Computed values

HSE06 (partly with r2SCAN force constants) + T-matrix and Boltzmann transport run on bixbyite In2O3 [Ia-3], Mg on In's site, C2-symmetric In site, charge +1, no free-carrier scattering, 1e20 defects/cm³ (remark: the same calculation in r2SCAN missed its lab check on dopants that give free carriers) finished: average mass-only phonon-defect scattering rate at 0.5 THz = 0.0089 ns⁻¹, average mass-only phonon-defect scattering rate at 1 THz = 0.13 ns⁻¹, average mass-only phonon-defect scattering rate at 1.5 THz = 0.63 ns⁻¹, average mass-only phonon-defect scattering rate at 2 THz = 1.9 ns⁻¹, average mass-only phonon-defect scattering rate at 3 THz = 9.1 ns⁻¹, average mass-only phonon-defect scattering rate at 4 THz = 32 ns⁻¹
HSE06 (partly with r2SCAN force constants) + T-matrix and Boltzmann transport run on zinc-blende InAs [F-43m], Fe on In's site, neutral, 5 unpaired electrons, 1e20 defects/cm³ (remark: the same calculation in r2SCAN missed its lab check; leaves out scattering by the defect's spin or reorientation) finished: average mass-only phonon-defect scattering rate at 0.5 THz = 0.014 ns⁻¹, average mass-only phonon-defect scattering rate at 1 THz = 0.32 ns⁻¹, average mass-only phonon-defect scattering rate at 1.5 THz = 3.7 ns⁻¹, average mass-only phonon-defect scattering rate at 2 THz = 22 ns⁻¹
HSE06 (partly with r2SCAN force constants) + T-matrix and Boltzmann transport run on gallium arsenide, N_As center, uncharged defects, concentration 1×10^20 cm^-3 (remark: the same calculation in r2SCAN missed its lab check) finished: average mass-only phonon-defect scattering rate at 0.5 THz = 0.0077 ns⁻¹, average mass-only phonon-defect scattering rate at 1 THz = 0.13 ns⁻¹, average mass-only phonon-defect scattering rate at 1.5 THz = 0.74 ns⁻¹, average mass-only phonon-defect scattering rate at 2 THz = 3.8 ns⁻¹, average mass-only phonon-defect scattering rate at 3 THz = 21 ns⁻¹, average mass-only phonon-defect scattering rate at 4 THz = 7.1 ns⁻¹
HSE06 (partly with r2SCAN force constants) + T-matrix and Boltzmann transport run on zinc-blende boron phosphide, Y_B center, charge state 0, optimized geometry with off-center Y, 1E20 defects/cc (remark: the same calculation in r2SCAN missed its lab check; from a small supercell, whose images affect the defect strongly) finished: average mass-only phonon-defect scattering rate at 1.5 THz = 0.24 ns⁻¹, average mass-only phonon-defect scattering rate at 2 THz = 0.89 ns⁻¹, average mass-only phonon-defect scattering rate at 3 THz = 7.1 ns⁻¹, average mass-only phonon-defect scattering rate at 4 THz = 55 ns⁻¹, average mass-only phonon-defect scattering rate at 6 THz = 210 ns⁻¹, average mass-only phonon-defect scattering rate at 8 THz = 82 ns⁻¹
HSE06 (partly with r2SCAN force constants) + T-matrix and Boltzmann transport run on zinc-blende Ge₀.₅Si₀.₅, Se_Ge center, ordered approximant, q = +1 defect with 1 unpaired e⁻, 1E20 defects/cc, free-carrier scattering not included (remark: the same calculation in r2SCAN missed its lab check on dopants that give free carriers; leaves out scattering by the defect's spin or reorientation; from a small supercell, whose images affect the defect strongly; the real, disordered material conducts heat much less well) finished: average mass-only phonon-defect scattering rate at 0.5 THz = 7.2e-05 ns⁻¹, average mass-only phonon-defect scattering rate at 1 THz = 0.0013 ns⁻¹, average mass-only phonon-defect scattering rate at 1.5 THz = 0.0077 ns⁻¹, average mass-only phonon-defect scattering rate at 2 THz = 0.035 ns⁻¹, average mass-only phonon-defect scattering rate at 3 THz = 0.58 ns⁻¹, average mass-only phonon-defect scattering rate at 4 THz = 0.71 ns⁻¹
PBEsol (partly with r2SCAN force constants) + T-matrix and Boltzmann transport run on magnesium oxide, Fe_Mg center, charge state +1, 5 unpaired electrons, free-carrier scattering neglected, defect concentration 1 × 10²⁰ cm⁻³ (remark: the same calculation in r2SCAN missed its lab check on dopants that give free carriers; leaves out scattering by the defect's spin or reorientation) finished: average mass-only phonon-defect scattering rate at 2 THz = 0.20 ns⁻¹, average mass-only phonon-defect scattering rate at 3 THz = 1.4 ns⁻¹, average mass-only phonon-defect scattering rate at 4 THz = 7.0 ns⁻¹, average mass-only phonon-defect scattering rate at 6 THz = 130 ns⁻¹, average mass-only phonon-defect scattering rate at 8 THz = 36 ns⁻¹, average mass-only phonon-defect scattering rate at 12 THz = 17 ns⁻¹
PBEsol (partly with r2SCAN force constants) + T-matrix and Boltzmann transport run on zinc-blende silicon carbide, Cr_C center, Q = +1 e, N_unpaired = 3, Cr shifted off the lattice site (quasi-interstitial with adjacent vacancy), free-carrier scattering omitted, N_defect = 1 x 10^20 cm^-3 (remark: the same calculation in r2SCAN missed its lab check on dopants that give free carriers; leaves out scattering by the defect's spin or reorientation) finished: average mass-only phonon-defect scattering rate at 2 THz = 0.17 ns⁻¹, average mass-only phonon-defect scattering rate at 3 THz = 1.0 ns⁻¹, average mass-only phonon-defect scattering rate at 4 THz = 4.5 ns⁻¹, average mass-only phonon-defect scattering rate at 6 THz = 61 ns⁻¹, average mass-only phonon-defect scattering rate at 8 THz = 90 ns⁻¹, average mass-only phonon-defect scattering rate at 12 THz = 44 ns⁻¹
PBEsol (partly with r2SCAN force constants) + T-matrix and Boltzmann transport run on α-Al2O3 [R-3c], Y on Al's site, neutral, 1e20 defects/cm³ (remark: the same calculation in r2SCAN missed its lab check) finished: average mass-only phonon-defect scattering rate at 2 THz = 0.53 ns⁻¹, average mass-only phonon-defect scattering rate at 3 THz = 4.0 ns⁻¹, average mass-only phonon-defect scattering rate at 4 THz = 26 ns⁻¹, average mass-only phonon-defect scattering rate at 6 THz = 170 ns⁻¹, average mass-only phonon-defect scattering rate at 8 THz = 76 ns⁻¹, average mass-only phonon-defect scattering rate at 12 THz = 37 ns⁻¹
r2SCAN + T-matrix and Boltzmann transport run on cubic boron arsenide, C_B center, charge-neutral paramagnetic centers with 1 unpaired electron, N_def = 1×10^20 cm^-3 (remark: this method missed its lab check; leaves out scattering by the defect's spin or reorientation; rough, as its electronic state depends on the k-points; sensitive to a small gap between the defect's levels) finished: average mass-only phonon-defect scattering rate at 1.5 THz = 5.7e-05 ns⁻¹, average mass-only phonon-defect scattering rate at 2 THz = 0.00019 ns⁻¹, average mass-only phonon-defect scattering rate at 3 THz = 0.0011 ns⁻¹, average mass-only phonon-defect scattering rate at 4 THz = 0.0049 ns⁻¹, average mass-only phonon-defect scattering rate at 6 THz = 0.015 ns⁻¹, average mass-only phonon-defect scattering rate at 8 THz = 0.0032 ns⁻¹
HSE06 (partly with r2SCAN force constants) + T-matrix and Boltzmann transport run on gallium nitride, B_N center, charge state +4, off-site B (interstitial–vacancy-like), free-carrier scattering neglected, defect concentration 1×10²⁰ cm⁻³ (remark: the same calculation in r2SCAN missed its lab check on dopants that give free carriers; from a small supercell, whose images affect the defect strongly; the force constants are rough) finished: average mass-only phonon-defect scattering rate at 1 THz = 8.8e-05 ns⁻¹, average mass-only phonon-defect scattering rate at 1.5 THz = 0.00043 ns⁻¹, average mass-only phonon-defect scattering rate at 2 THz = 0.0013 ns⁻¹, average mass-only phonon-defect scattering rate at 3 THz = 0.0064 ns⁻¹, average mass-only phonon-defect scattering rate at 4 THz = 0.023 ns⁻¹, average mass-only phonon-defect scattering rate at 6 THz = 0.042 ns⁻¹
PBEsol (partly with r2SCAN force constants) + T-matrix and Boltzmann transport run on tetragonal germanium dioxide, S_O center, uncharged defects, concentration 1×10^20 cm^-3 (remark: the same calculation in r2SCAN missed its lab check) finished: average mass-only phonon-defect scattering rate at 1.5 THz = 0.0096 ns⁻¹, average mass-only phonon-defect scattering rate at 2 THz = 0.030 ns⁻¹, average mass-only phonon-defect scattering rate at 3 THz = 0.16 ns⁻¹, average mass-only phonon-defect scattering rate at 4 THz = 0.53 ns⁻¹, average mass-only phonon-defect scattering rate at 6 THz = 17 ns⁻¹, average mass-only phonon-defect scattering rate at 8 THz = 18 ns⁻¹
HSE06 (partly with r2SCAN force constants) + T-matrix and Boltzmann transport run on monoclinic zirconia [#14], F_O center, 1×10²⁰ defects per cm³ on 3-coordinated O sites, each of charge +1, excluding phonon scattering by free carriers (remark: the same calculation in r2SCAN missed its lab check on dopants that give free carriers; the host's anharmonic force constants fit less well than usual) finished: average mass-only phonon-defect scattering rate at 1.5 THz = 0.00055 ns⁻¹, average mass-only phonon-defect scattering rate at 2 THz = 0.0018 ns⁻¹, average mass-only phonon-defect scattering rate at 3 THz = 0.011 ns⁻¹, average mass-only phonon-defect scattering rate at 4 THz = 0.12 ns⁻¹, average mass-only phonon-defect scattering rate at 6 THz = 1.5 ns⁻¹, average mass-only phonon-defect scattering rate at 8 THz = 4.1 ns⁻¹
r2SCAN + T-matrix and Boltzmann transport run on aluminum nitride, Be_Al center, defect charge -1, concentration 1e20 cm⁻³, carrier-phonon scattering not included (remark: this method missed its lab check on dopants that give free carriers) finished: average mass-only phonon-defect scattering rate at 2 THz = 0.048 ns⁻¹, average mass-only phonon-defect scattering rate at 3 THz = 0.23 ns⁻¹, average mass-only phonon-defect scattering rate at 4 THz = 0.71 ns⁻¹, average mass-only phonon-defect scattering rate at 6 THz = 3.5 ns⁻¹, average mass-only phonon-defect scattering rate at 8 THz = 19 ns⁻¹, average mass-only phonon-defect scattering rate at 12 THz = 72 ns⁻¹
r2SCAN + T-matrix and Boltzmann transport run on zinc oxide, Ge_Zn center, defect charge +2, concentration 1e20 cm⁻³, carrier-phonon scattering not included (remark: this method missed its lab check on dopants that give free carriers; the longest shear waves are probably too slow) finished: average mass-only phonon-defect scattering rate at 0.5 THz = 0.00015 ns⁻¹, average mass-only phonon-defect scattering rate at 1 THz = 0.0024 ns⁻¹
HSE06 (partly with r2SCAN force constants) + T-matrix and Boltzmann transport run on β-silicon nitride, Sb_Si center, charge state -1, off-site Sb (interstitial–vacancy-like), free-carrier scattering neglected, defect concentration 1×10²⁰ cm⁻³ (remark: the same calculation in r2SCAN missed its lab check on dopants that give free carriers; this method makes the pure crystal's conductivity far too high) finished: average mass-only phonon-defect scattering rate at 2 THz = 1.9 ns⁻¹, average mass-only phonon-defect scattering rate at 3 THz = 19 ns⁻¹, average mass-only phonon-defect scattering rate at 4 THz = 76 ns⁻¹, average mass-only phonon-defect scattering rate at 6 THz = 190 ns⁻¹, average mass-only phonon-defect scattering rate at 8 THz = 89 ns⁻¹, average mass-only phonon-defect scattering rate at 12 THz = 66 ns⁻¹
HSE06 (partly with r2SCAN force constants) + T-matrix and Boltzmann transport run on BN [F-43m], Be on B's site, charge -1, no free-carrier scattering, 1e20 defects/cm³ (remark: the same calculation in r2SCAN missed its lab check on dopants that give free carriers) finished: average mass-only phonon-defect scattering rate at 3 THz = 0.00043 ns⁻¹, average mass-only phonon-defect scattering rate at 4 THz = 0.0014 ns⁻¹, average mass-only phonon-defect scattering rate at 6 THz = 0.0074 ns⁻¹, average mass-only phonon-defect scattering rate at 8 THz = 0.025 ns⁻¹, average mass-only phonon-defect scattering rate at 12 THz = 0.16 ns⁻¹, average mass-only phonon-defect scattering rate at 16 THz = 0.76 ns⁻¹
r2SCAN + T-matrix and Boltzmann transport run on monoclinic gallium oxide, Ni_Ga center, octahedral Ga site, charge -1, 2 unpaired electrons, no free-carrier scattering, 1e20 defects/cm³ (remark: this method missed its lab check on dopants that give free carriers; leaves out scattering by the defect's spin or reorientation; the longest shear waves are probably too slow) finished: average mass-only phonon-defect scattering rate at 1 THz = 0.0020 ns⁻¹
HSE06 (partly with r2SCAN force constants) + T-matrix and Boltzmann transport run on diamond (carbon), Pt_C center, charge state -1, 3 unpaired electrons, free-carrier scattering neglected, defect concentration 1 × 10²⁰ cm⁻³ (remark: the same calculation in r2SCAN missed its lab check on dopants that give free carriers; leaves out scattering by the defect's spin or reorientation; from a small supercell, whose images affect the defect strongly) finished: average mass-only phonon-defect scattering rate at 4 THz = 30 ns⁻¹, average mass-only phonon-defect scattering rate at 6 THz = 1600 ns⁻¹, average mass-only phonon-defect scattering rate at 8 THz = 230 ns⁻¹, average mass-only phonon-defect scattering rate at 12 THz = 76 ns⁻¹, average mass-only phonon-defect scattering rate at 16 THz = 55 ns⁻¹, average mass-only phonon-defect scattering rate at 24 THz = 75 ns⁻¹
PBEsol (partly with r2SCAN force constants) + T-matrix and Boltzmann transport run on indium phosphide, Pb_In center, defect charge +1, concentration 1e20 cm⁻³, carrier-phonon scattering not included (remark: the same calculation in r2SCAN missed its lab check on dopants that give free carriers) finished: average mass-only phonon-defect scattering rate at 0.5 THz = 0.044 ns⁻¹, average mass-only phonon-defect scattering rate at 1 THz = 1.7 ns⁻¹, average mass-only phonon-defect scattering rate at 1.5 THz = 42 ns⁻¹, average mass-only phonon-defect scattering rate at 2 THz = 16 ns⁻¹, average mass-only phonon-defect scattering rate at 3 THz = 2.4 ns⁻¹
HSE06 (partly with r2SCAN force constants) + T-matrix and Boltzmann transport run on zinc selenide, Be_Zn center, uncharged defects, concentration 1×10^20 cm^-3 (remark: the same calculation in r2SCAN missed its lab check; a lower structure may have been missed; this charge state may not be the stable one) finished: average mass-only phonon-defect scattering rate at 0.5 THz = 0.013 ns⁻¹, average mass-only phonon-defect scattering rate at 1 THz = 0.25 ns⁻¹, average mass-only phonon-defect scattering rate at 1.5 THz = 1.7 ns⁻¹, average mass-only phonon-defect scattering rate at 2 THz = 9.2 ns⁻¹, average mass-only phonon-defect scattering rate at 3 THz = 51 ns⁻¹
r2SCAN + T-matrix and Boltzmann transport run on aluminum arsenide, O_As center, defect charge +1, O in a relaxed off-site position, scattering by free carriers excluded, 1e20 defects per cm³ (remark: this method missed its lab check on dopants that give free carriers) finished: average mass-only phonon-defect scattering rate at 0.5 THz = 0.0094 ns⁻¹, average mass-only phonon-defect scattering rate at 1 THz = 0.15 ns⁻¹, average mass-only phonon-defect scattering rate at 1.5 THz = 0.80 ns⁻¹, average mass-only phonon-defect scattering rate at 2 THz = 2.7 ns⁻¹, average mass-only phonon-defect scattering rate at 3 THz = 19 ns⁻¹, average mass-only phonon-defect scattering rate at 4 THz = 59 ns⁻¹
PBEsol (partly with r2SCAN force constants) + T-matrix and Boltzmann transport run on silicon, substitutional vanadium impurity, charge state -1, 2 unpaired electrons, free-carrier scattering neglected, defect concentration 1 × 10²⁰ cm⁻³ (remark: the same calculation in r2SCAN missed its lab check on dopants that give free carriers; leaves out scattering by the defect's spin or reorientation; from a small supercell, whose images affect the defect strongly) finished: average mass-only phonon-defect scattering rate at 1 THz = 0.023 ns⁻¹, average mass-only phonon-defect scattering rate at 1.5 THz = 0.13 ns⁻¹, average mass-only phonon-defect scattering rate at 2 THz = 0.55 ns⁻¹, average mass-only phonon-defect scattering rate at 3 THz = 12 ns⁻¹, average mass-only phonon-defect scattering rate at 4 THz = 28 ns⁻¹, average mass-only phonon-defect scattering rate at 6 THz = 17 ns⁻¹
PBEsol (partly with r2SCAN force constants) + T-matrix and Boltzmann transport run on gallium antimonide, C_Ga center, defect charge +1, concentration 1e20 cm⁻³, carrier-phonon scattering not included (remark: the same calculation in r2SCAN missed its lab check on dopants that give free carriers; the host's gap nearly or wholly closes in this functional; sensitive to a small gap between the defect's levels) finished: average mass-only phonon-defect scattering rate at 0.5 THz = 0.015 ns⁻¹, average mass-only phonon-defect scattering rate at 1 THz = 0.33 ns⁻¹, average mass-only phonon-defect scattering rate at 1.5 THz = 4.9 ns⁻¹, average mass-only phonon-defect scattering rate at 2 THz = 15 ns⁻¹, average mass-only phonon-defect scattering rate at 3 THz = 2.5 ns⁻¹
PBEsol (partly with r2SCAN force constants) + T-matrix and Boltzmann transport run on indium gallium zinc oxide [#160], As_Ga center, ordered approximant, net defect charge +2 e, 1×10²⁶ defects/m³, e-ph scattering omitted (remark: the same calculation in r2SCAN missed its lab check on dopants that give free carriers; the real, disordered material conducts heat much less well) finished: average mass-only phonon-defect scattering rate at 0.5 THz = 3.4e-05 ns⁻¹, average mass-only phonon-defect scattering rate at 1 THz = 0.00054 ns⁻¹, average mass-only phonon-defect scattering rate at 1.5 THz = 0.0029 ns⁻¹, average mass-only phonon-defect scattering rate at 2 THz = 0.0091 ns⁻¹, average mass-only phonon-defect scattering rate at 3 THz = 0.023 ns⁻¹, average mass-only phonon-defect scattering rate at 4 THz = 0.20 ns⁻¹